Calculated properties

trigonal Sc₃C (P3̄m1, no. 164) by DFT (r2SCAN) (remark: the magnetic order is undecided) → largest atomic magnetic moment 0.51 Bohr magnetons, μ_0M 0.07 T, magnitude of the spin polarization at the Fermi level 0.00 %, energy change from FM to the most stable non-FM ordering 1.7 meV per magnetic atom
K2Ti4O9 (C2/m) by DFT (r2SCAN) → compression modulus 78 GPa
AgAu8 (I4/mmm), (301) surface by DFT (r2SCAN) → E_ads(H) from r2SCAN 0.01 eV, ΔE_OOH* (r2SCAN) 4.242 eV, E_ads(H) − E_ads(OOH) (r²SCAN) -4.23 eV
triclinic ordered InSe₀.₅S₂.₅ (P1, no. 1) by r2SCAN+rVV10 → volume 27.0 Å^3/atom
orthorhombic Cu₂SiS₃ (Imm2, no. 44), (100)-oriented surface by the study of adsorption in HSE06 (starting from r2SCAN's structures) (remark: at this coverage) → E_ads of OH (HSE06) -0.67 eV, atomic oxygen adsorption energy minus OH adsorption energy with the HSE06 hybrid functional 2.32 eV
monoclinic SnGaBa₂N (P2₁/m, no. 11), (100)-oriented surface by DFT (r2SCAN) → work function 1.77 eV
tetragonal Bi₂Ag₂La (P4/nmm, no. 129), (001)-oriented surface by the study of adsorption in HSE06 (starting from r2SCAN's structures) → E_ads(H) from HSE06 -0.11 eV, E_ads(S) from HSE06 -0.43 eV, E_ads(H) − E_ads(S) (HSE06) 0.32 eV
rhombohedral ZnSiF₆ (R3̄, no. 148), anion: F by DFT (r2SCAN) → ΔE_hydrolysis (to HF) 0.34 eV per H₂O